Calculated properties

1. Mn5S4Se in Cm, monoclinic, lattice fixed to that of Cd5S4Se: DFT-PBEsol lowest zone-center optical phonon frequency (negative if imaginary) 65.98 cm⁻¹
2. HfV3C2N2 in P3m1, trigonal, lattice fixed to that of HfTa3C2N2: PBEsol+DMFT max. long-lived d moment (PM state) 0.692 μ_B, maximum equal-time d-shell moment 1.906 μ_B, quasiparticle mass enhancement 1.728
3. Ti3W3Si4 in Amm2: DFT (r2SCAN) ρ 9.229 g/cc, mean nearest-neighbor separation 2.469 Å, a 3.434 Å, unit cell dimension b 9.225 Å, unit-cell edge length c 9.173 Å, average distance from the W site to its first coordination shell 2.567 Å
4. HfTiSe2Te2 in P2/m: rVV10 incompressibility 32 GPa
5. LiMgTlO3 in Imm2, orthorhombic: DFT-PBEsol Debye characteristic temperature from elastic data 380.0 K
6. K2ScInO4 in P2/m, monoclinic: SevenNet-0 (machine-learned potential) incompressibility 89 GPa
7. Ga3AlP2Sb2 in Cmm2, orthorhombic: hybrid DFT (HSE06) a 8.195 Å, unit cell dimension b 8.198 Å, unit-cell edge length c 5.825 Å, ρ 4.596 g/cc, mean nearest-neighbor separation 2.470 Å, smallest first-neighbour distance of phosphorus 2.419 Å
8. ZnIn4Sb4S in R3m, rhombohedral: AM05 ΔEf -0.1 eV atom⁻¹
9. BiSb3S4O4 in Amm2, orthorhombic: hybrid DFT (HSE06) (remark: doubtful) computed bandgap 0.4 eV
10. Cu3BiS2Te2 in Cmm2, orthorhombic: MS-PBEl average DOS within approximately ±0.2 eV of the Fermi level 0.401 states/eV per atom
11. Ta2RhAu in P4/mmm, tetragonal: rev-vdW-DF2 average DOS within approximately ±0.4 eV of the Fermi level 0.634 states/eV per atom
12. Rb2PtS2 in Immm, orthorhombic: DFT (LDA) computed minimum direct band gap 1.853 eV
13. Mg6GeO8 in Fm-3m, cubic, -4.5% isotropic strain within the (001) plane: hybrid DFT (HSE06) computed bandgap 6.5 eV
14. MnGa in P213, cubic, at 10 GPa: DFT-PBEsol (remark: without LO-TO splitting) highest phonon wavenumber at q = 0 (without LO–TO splitting) 339 cm⁻¹
15. YRhAuCu in Pmmm, orthorhombic, lattice fixed to that of YRhAuAg: DFT-PBEsol intrinsic resistivity at 300 K 10 μΩ·cm
16. Ti2N (dititanium nitride) in P-3m1, trigonal: hybrid DFT (HSE06) average DOS within approximately ±0.2 eV of the Fermi level 0.680 states/eV per atom, Fermi velocity averaged over the Fermi surface 3.118 10⁵ m/s
17. Fe2Co2NiPt3 in Fmmm, orthorhombic: EAM (force field) modulus of rigidity (Hill average) 53.58 GPa, E_VRH 147.5 GPa, Γ-point frequency of the computational cell's topmost phonon branch 255.7 cm⁻¹, mixing energy relative to FeCoNi2 and FeCoPt2 in the P4/mmm structure -11.97 meV/atom, ν (Hill average) 0.376, polycrystalline longitudinal elastic wave velocity vl 4.277 km/s
18. HfZnIn2 in P4/mmm, tetragonal: PET-OMAD-S (machine-learned potential) ΔEf -0.2 eV atom⁻¹
19. Sr2CoZnO2Se2 in P3m1, trigonal, -1.5% strain along [11-20], no Poisson relaxation: BLYP (remark: not the ground state) magnetic moment 0.4 μB per atom
20. CdSe in P42/mnm: DFT-PBEsol lowest zone-center optical phonon frequency (negative if imaginary) 12.64 cm⁻¹, average κL at 300 K 2.614 W m⁻¹ K⁻¹, κL perpendicular to c at 300 K 2.353 W m⁻¹ K⁻¹, c-axis lattice thermal conductivity at 300 K 3.138 W m⁻¹ K⁻¹, directionally averaged lattice thermal conductivity at 300 K without isotope scattering 2.643 W m⁻¹ K⁻¹ [measured: CdSe (hexagonal, P63mc): thermal conductivity = 6.9 W/(m K) (single crystal, along c, undoped); CdSe (hexagonal, point group 6mm, P63mc): thermal conductivity = 6.2 W/(m K) (single crystal, in the basal plane, 293 K); CdSe (wurtzite, P63mc): thermal conductivity = 6.2 W/(m K) (single crystal)]
21. Ca2Mg4SSe5 in P-1, triclinic: DFT (LDA) hole eff. mass (directional harmonic avg.) 0.397 m₀, mixing energy relative to Mg6SSe5 and Ca6SSe5 in the C2/m structure 23.46 meV/atom
22. Au5Sn in R32: optB88-vdW computed bandgap 0.0 eV [measured: band gap = 0 eV (a metal, no gap)]
23. PtPdSe4 in P21/c: rVV10 (remark: without LO-TO splitting) highest phonon wavenumber at q = 0 (without LO–TO splitting) 239 cm⁻¹
24. Cs2NaLuI6 in Fm-3m: DFT-PBEsol average high-frequency dielectric constant 3.736, mean long-wavelength refractive index 1.933, ne − no 0.000
25. Hf4PtCu in P4/mmm, tetragonal: hybrid DFT (HSE06) V/N 19 A^3/atom
26. RbCsMgBr3Cl in Imm2, orthorhombic: DFT (r2SCAN) static dielectric constant κ 7
27. GaAl6P2As5 in R3m, rhombohedral: LC-ωPBE (remark: doubtful: the k-mesh, or the interpolation on it, may be too coarse) computed bandgap 10.2 eV
28. Na2RbPS4 in I-42m: SG4 ΔEf -0.9 eV atom⁻¹
29. BCl in P42/nmc, tetragonal, at 1 GPa: HSE06+BSE Eb (lowest direct exciton) 2.199 eV, energy of the lowest optically active exciton 3.295 eV
30. Mg3Ta2NbN6 in C2/m, monoclinic: WC average DOS within approximately ±0.4 eV of the Fermi level 0.311 states/eV per atom
31. Zr2Pd in Fmmm, orthorhombic: LAK average DOS within approximately ±0.4 eV of the Fermi level 0.641 states/eV per atom
32. RbAgZnSe2 in Cmme, orthorhombic: HISS computed bandgap 2.9 eV